{"compound": "Rb3NaRu2O8", "space_group": "P-3m1", "system": "neutral Ru vacancy, 42-atom cell, from the pure elements", "method": "r2SCAN+D3(BJ)-ATM", "formation energy [eV]": 10.18}
{"compound": "MgLaCuZn", "space_group": "F-43m", "method": "MS-PBEl", "remark": "doubtful: it includes the strain energy of another functional's geometry", "formation energy [eV per atom]": -0.24}
{"compound": "CdLiCsO2", "space_group": "No. 12", "system": "H_i× defect, 30 atoms/cell", "method": "mTASK", "largest spin moment on one atom [μB]": 0.082}
{"compound": "strontium zinc oxide (010) surface", "space_group": "No. 62", "system": "5.0-Å-thick slab", "method": "DFT (PBEsol)", "surface energy [J/m²]": 1.49}
{"compound": "Mg2Pd5Au5", "space_group": "C2/m", "system": "neutral Au vacancy (next to 3 Au, 2 Mg and 7 Pd), 36-atom cell, from the pure elements", "method": "r2SCAN meta-GGA", "formation energy [eV]": 1.40}
{"compound": "SnAg3Mg4", "space_group": "No. 166", "method": "r2SCAN meta-GGA", "volume [Å³ per atom]": 19.3}
{"compound": "hcp tin (11-20) surface", "system": "11.8-Å-thick slab", "method": "DFT (PBEsol)", "remark": "doubtful", "density of states within about 0.2 eV of the Fermi level [states/eV per atom]": 0.603}
{"compound": "NiCr4", "space_group": "No. 69", "method": "r2SCAN meta-GGA", "density of states within about 0.2 eV of the Fermi level [states/eV per atom]": 0.814}
{"compound": "GaSc6YN8", "space_group": "No. 25", "system": "As_N defect (site 4 of 8), 1 out of 16", "method": "HSE06 hybrid DFT", "substitution energy [eV]": 4.64}
{"compound": "BaIrIn2", "space_group": "Cmcm", "system": "(001) surface, 4.0 Å film", "method": "HSE03+SOC", "calculated band gap [eV]": 0.00}
{"compound": "Bi7SbO4S8", "space_group": "No. 107", "method": "HSE06+D3(BJ)", "onset of strong absorption (10 per μm) [eV]": 1.861, "reflectance at 589 nm [%]": 41.86, "refractive index at 589 nm": 4.474, "extinction coefficient at 589 nm": 0.905, "refractive index at 193 nm": 1.493, "extinction coefficient at 193 nm": 2.464}
{"compound": "Na2ThP2", "space_group": "P-3m1", "system": "As substituting for P, 1 in 18", "method": "DFT (PBEsol)", "calculated widest gap near the Fermi level [eV]": 1.315, "calculated gap between filled and empty levels [eV]": 1.315}